DFT results

Within r2SCAN, the point defect Ta_Al in IrAl in Pm3̄m, No. 221 (remark: not checked against measurements; the ideal crystal is unstable in this method; may not be converged with the cell's size) is found to have a defect formation energy of dissolved Ta, chemical potentials fixed by bulk Ta and bulk Al of 2.10 eV.
The point defect Au_Si in rhodium monosilicide (RhSi) in Pnma, No. 62 (chemical-potential range limited by precipitation of the pure elements or by vacancies forming spontaneously, without other compounds as competing phases) was studied in RPBE on r2SCAN geometries (remark: not checked against measurements), where its heat of solution of bulk gold at the Rh-rich limit equals 1.55 eV and its heat of solution of bulk gold at the Si-rich limit equals 3.13 eV.